First-principles data

tetragonal Sc<sub>2</sub>Ag<sub>3</sub> [I4/mmm], Cu<sub>Ag</sub> (next to 9 Ag and 5 Sc), 1/15 substitution
functional: r2SCAN
substitutional energy: 0.19 eV

Co8Fe3Ru3Ni2 [Fmm2]
functional: SevenNet-l3i5 (machine-learned potential)
average volume per atom: 11.3 Å³ per atom

orthorhombic Zr<sub>3</sub>As<sub>2</sub> [Pnma], (100) face, 10.5 Å thick film
functional: r2SCAN+D3(BJ)-ATM
surface energy per unit area: 1.81 J m⁻²

orthorhombic InB<sub>3</sub>P<sub>2</sub>As<sub>2</sub> [Amm2], neutral V<sub>As</sub>, periodic cell with 72 atoms
functional: HSE06
N(E) within ~0.4 eV of E<sub>F</sub>: 0.068 states/eV per atom

WMoS4, neutral S-on-W antisite in a sheet, 24-atom cell, from the pure elements
functional: PET-OMAD-S+D3(BJ) (machine-learned potential)
formation energy: 5.03 eV

Ti5C4N [R-3m], B substituting for C (site 2 of 2), 1 in 16
functional: r2SCAN
substitutional energy: 1.26 eV

CsSnFBr2 [P-1], neutral Cs vacancy, 30-atom cell, from the pure elements
functional: SevenNet-l3i5 (machine-learned potential)
formation energy: 3.17 eV

trigonal SrCa<sub>2</sub>Te<sub>3</sub> [P-3m1], Sb<sub>Te</sub> (next to 3 Ca and 3 Sr), 1/12 substitution
functional: PBEsol
substitutional energy: 2.34 eV